Simulation summary

formula, symmetry, theory, remark, energy of mixing from Sb4Te3 and As4Te3 in the R-3m structure [meV/atom]
AsSb3Te3, Pm, MS0, doubtful: it includes the strain energy of another functional's geometry, 5.568